Computed values

| compound | space group | system | theory | remark | result |
|---|---|---|---|---|---|
| HfZr3S4Se4 | P3 | substitutional P on the S site (P_{S}) (next to 1 Hf and 2 Zr), 1 out of 12 | r2SCAN+D3(BJ) | - | unit-cell parameter a 7.418 angstrom; length of lattice vector c 5.995 angstrom; average bond length at the dopant site (3 nearest neighbors) 2.534 angstrom; relative change in volume per atom -0.929 % |
| PtPd3(11-20) slab | P-6m2 | 8.2 Å thick | rVV10 | doubtful: it includes the strain energy of another functional's geometry | surface energy 1.95 J/m² |
| ordered In0.375Al0.625P | R3m | substitutional Sb on the P site (Sb_{P}) (site 1 of 8), 1 out of 24 | WC | doubtful: it includes the strain energy of another functional's geometry | substitutional energy 1.17 eV |
| Hf3ZrSe3Te5 | P3m1 | neutral Hf interstitial, 48-atom cell | DFT (r2SCAN) | - | N(E) within ~0.4 eV of EF 0.284 states/eV per atom |
| Ba4C2N4Br2ICl | P1 | - | TM | doubtful | reciprocal of the direction-averaged inverse hole effective mass 3.488 m0 |
| DyWB4(010) slab | Pbam | 5.8 Å thick | DFT (PBEsol) | - | E_vac − EF 4.23 eV |
| ordered Nb0.5Ta1.5C | C2/m | - | DFT (PBEsol) | - | N(E) within ~0.4 eV of EF 0.328 states/eV per atom |
| RhCo3 | P63/mmc | neutral C interstitial, 24-atom cell, Co-rich | hybrid DFT (HSE06) | doubtful: it includes the strain energy of another functional's geometry | formation energy 1.33 eV |
| Sr2CuSi(11-20) slab | R3m | 6.2 Å thick | PET-OMAD-S (machine-learned potential) | - | surface energy 0.68 J/m² |
| YCuIn | P-62m | - | DFT (r2SCAN) | - | formation enthalpy -0.52 eV/atom |
| SrBi2Al2O7 | R32 | neutral Bi vacancy (V_{Bi}), 48-atom supercell | r2SCAN+D3(BJ) | - | net magnetic moment of the simulation cell (spin only) 3 μ_B; largest local spin magnetic moment μ_spin 0.735 μ_B |
| Zr2ZnPd8Ag | Cm | close dopant pair | hybrid DFT (HSE06) | - | N(E) within ~0.4 eV of EF 0.188 states/eV per atom |
| GeSe | R-3m | sheet, 1 layer | rVV10 | - | cleavage energy Ecl 0.53 J/m² |
| Pt | - | (10-10) film, about 10 Å thick | DFT (PBEsol) | - | unit-cell parameter a 2.747 angstrom; length of lattice vector b 4.614 angstrom; avg. NN distance rNN 2.685 angstrom; thickness between the outermost atoms 7.054 angstrom |
| Ba2SrAu | P4/mmm | - | DFT (r2SCAN) | - | unit-cell parameter a 4.087 angstrom; length of lattice vector c 10.91 angstrom |
| Tl4CdHgSe4 | P2/m | - | DFT (r2SCAN) | - | D_calc 7.715 g/cm^3; avg. NN distance rNN 2.734 angstrom; unit-cell parameter a 6.349 angstrom; length of lattice vector b 4.204 angstrom; length of lattice vector c 11.66 angstrom; β (conventional cell) 90.70 ° |